Within HSE06, O_i near the a-HfO2/a-Al2O3 interface (defect bonded to 1 Al and 2 Hf at q = +2 and to 2 Al and 1 Hf at q = -2, located in amorphous Al2O3 1.9 Å from interface 1) (remark: one site in one model; a metastable level; the defect moves or rebonds away from this site; its depth differs with its charge; this method missed its lab check) is found to have an E(0/-1) − E_V, with E_V of amorphous HfO2 of 3.14 eV, a (0/-1) charge transition level below the CBM of amorphous HfO2 of 2.42 eV, an E(0/-1) − E_V, with E_V of amorphous Al2O3 of 3.22 eV and a (0/-1) charge transition level below the CBM of amorphous Al2O3 of 2.22 eV.
O_i near the a-HfO2/a-SiO2 interface (3.4 Å from interface 2 in a-HfO2, bonded to 2 O for q = +2 and to 4 Hf for q = -2) was studied in HSE06 (remark: one site in one model; includes a wider rearrangement of the stack; the defect moves or rebonds away from this site; this method missed its lab check), where its E(0/-2) − E_V, with E_V of amorphous HfO2 equals 2.14 eV, its (0/-2) charge transition level below the CBM of amorphous HfO2 equals 3.42 eV, its E(0/-2) − E_V, with E_V of amorphous SiO2 equals 2.66 eV and its (0/-2) charge transition level below the CBM of amorphous SiO2 equals 4.81 eV.